fcc Rh(111) under a thin melt-quenched TiN layer, layer of 44 atoms per nm², mean of 2 samples, 100 Å² surface cell by r2SCAN (remark: a learned potential made the layer) → mean Rh-N bond length between added atoms and the substrate 2.10 Å, mean Rh-Ti bond length between added atoms and the substrate 2.81 Å